Calculated properties

hexagonal FeSe (10-10) surface (P63/mmc), 13.3 Å thick by CHGNet 0.3.0 (machine-learned potential) -> surface energy 0.34 J/m2
SiS2 (001) surface (Pa-3), 5.7 Å thick by PET-OMat-S+D3(BJ) (machine-learned potential) (remark: doubtful: the cells may differ in a second way, such as a distortion that only some of them made, so their differences needn't come from the stated change) -> surface energy -0.18 J/m2
CaIn2P2 (11-20) surface (P63/mmc), 8.0 Å thick by r²SCAN+D4 (remark: doubtful: it includes the strain energy of another functional's geometry) -> surface energy 0.97 J/m2
YRe2 (10-10) surface (P63/mmc), 14.1 Å thick by DFT (PBE) -> surface energy 2.00 J/m2
HfZrCN (11-20) surface (R3m), 9.8 Å thick by SevenNet-l3i5 (machine-learned potential) -> surface energy 2.64 J/m2
Os2P2NCl (Pc), (010) surface, 16.8 Å film by DFT (PBE) (remark: doubtful: it includes the strain energy of another functional's geometry) -> surface energy 0.11 J/m2
ordered AlP0.4As0.4Sb0.2 (010) surface (Imm2), 4.0 Å thick by LAK (remark: doubtful: it includes the strain energy of another functional's geometry) -> surface energy 0.67 J/m2
TiVSi4 (P2/c), (001) surface, 11.5 Å film by DFT-LDA -> surface energy 2.30 J/m2
FeCoNi (100) surface (I4mm), 4.9 Å thick by EAM (force field) -> surface energy 1.99 J/m2
Ga2NAs (11-20) surface (P3m1), 7.1 Å thick by DFT (PBEsol) -> surface energy 0.13 J/m2
anti-K2NiF4-type Ca4Bi2O (100) surface, 11.7 Å thick by DFT (PBEsol) -> surface energy 0.92 J/m2
CoPtAuCu (110) surface (Pmm2), 6.7 Å thick by DFT (PBE) -> surface energy 1.30 J/m2